{"compound": "(SF3)(BF4)", "space_group": "P213", "system": "element: S", "method": "BSE on r²SCAN", "depth of the S K edge's first peak under the conduction band by the Bethe-Salpeter equation [eV]": 7.9, "linear dichroism of the S K edge [Mb]": 0.00}